DFT results

LaYCo2(010) surface in Amm2, No. 38, slab thickness = 8.0 Å by HSE06 hybrid DFT -> computed band gap 0.0 eV